Simulation summary

1. trigonal Ti9Al3C2N (No. 164), (10-10)-plane biaxial strain: -3.6%: r2SCAN cell length c 6.934 angstrom, ρ 4.429 g/cm3, mean NN distance 2.198 angstrom, min. N–1NN distance 2.014 angstrom, d_max from N to its first coordination shell 2.086 angstrom, (10-10) out-of-plane strain 3.287 %